First-principles data

With r2SCAN meta-GGA, we obtain for Mg2SiO4 (Fd-3m) (+3% biaxial strain in the (110) plane) a low-frequency dielectric constant of 8. In the lab, unstrained Mg2SiO4 (forsterite, orthorhombic, Pnma) shows a static permittivity of 6.2.

Calculations on RbO2Cl (Cmcm) (+0.5% biaxial strain in the (001) plane) with r2SCAN meta-GGA yield a low-frequency dielectric constant of 6.